Simulation summary

Compound; Symmetry; Theory; Volume [Å³/atom]
AgP3Sn2; Cc, no. 9; PET-OMat-S (machine-learned potential); 25.5